With r2SCAN on HSE06 geometries, we obtain for a ruthenium substitutional on zirconium in baddeleyite (ZrO₂) (charge 0, spin 1, about C1 symmetry, nucleus: Zr with 7 O at 2.06 to 2.30 Å, 3.34 Å from the atom with the most spin) (remark: not checked against measurements) a quadrupole coupling eQVzz/h of ⁹¹Zr of -26.1 MHz.